AlB2-type HfB₂, +3% uniaxial deformation along [112̄0]; TM; density of states within about 0.2 eV of the Fermi level: 0.100 states/eV per atom; energy relative to the unstrained cell: 15.38 meV/atom; uniaxial stress, positive in tension: 16.59 GPa
RuV₃N in Pm3̄m; HSE06; density of states within about 0.2 eV of the Fermi level: 0.603 states/eV per atom